[DFT (r2SCAN)] Cs2SrI4 in I4/mmm: theoretical density = 3.62 g/cm³, energy relative to competing phases = 36 meV/atom, cohesive energy per atom = 3.02 eV atom⁻¹